DFT results

According to MACE-MPA-0 (machine-learned potential), a neutral indium monovacancy (site 3 of 3) in Bi₄Sn₂In₅ (space group P2/m, No. 10) (33-atom simulation cell, with respect to the elemental phases) has a formation energy of 0.16 eV. According to DFT-PBEsol, neutral interstitial krypton in InLiFr₂Cl₆ (space group Fm3̄m, No. 225) (40-atom simulation cell, with respect to the elemental phases) has a formation energy of 2.59 eV.